Crystal & Space group & Method & Remark & Result \\
\hline
orthorhombic MgInGaO4 & Imma & GGA-PBE & - & volume 12.0 Å³/atom \\
monoclinic SnSi5C6 & Cm & LDA & doubtful: it includes the strain energy of another functional's geometry & formation energy -0.04 eV/atom \\